We ran r2SCAN+rVV10 on Sn3Sb6Te7Se5 in P1 and found that its m$_{e}$* is 0.18 m0.
When orthorhombic BaAl$_{2}$Se$_{2}$Te$_{2}$ in No. 66 is calculated with GGA-PBEsol, the m$_{e}$* is 0.39 m0.